DFT results

RPBE on rescaled rev-vdW-DF2 geometries gives N in place of one Ru atom 0.8 Å below the stepped Ru(10-15) surface (N relaxes off the site) (remark: the same calculation in rev-vdW-DF2 missed its lab check on pure metals; metastable, as a structure with a displaced host atom lies over 1 eV lower) an E_subst for N replacing Ru, with μ(N) = E(NH3, gas) − (3/2)E(H2, gas) and μ(Ru) = E(solid Ru) per atom of 2.10 eV and an impurity segregation energy, E(this site) − E(same site type 3.9 Å deep) of -1.77 eV.